{"compound": "orthorhombic Mo1 Pt2 Si3", "space_group": "Pmc21, No. 26", "system": "W(Mo), 1 in 4", "method": "r2SCAN", "density of states within about 0.4 eV of the Fermi level [states/eV per atom]": 0.193}
{"compound": "monoclinic Hf1 Mo1 Si6 Ti1", "space_group": "P2, No. 3", "method": "HSE12s", "density of states within about 0.4 eV of the Fermi level [states/eV per atom]": 0.229}
{"compound": "hexagonal Mo1 Si1 Ta1", "space_group": "P-62m, No. 189", "method": "HSE06", "density of states within about 0.4 eV of the Fermi level [states/eV per atom]": 0.276}
{"compound": "orthorhombic Al1 S3 Y4", "space_group": "Cmmm, No. 65", "system": "Cd(Al), 1 in 4", "method": "r2SCAN", "density of states within about 0.4 eV of the Fermi level [states/eV per atom]": 0.356}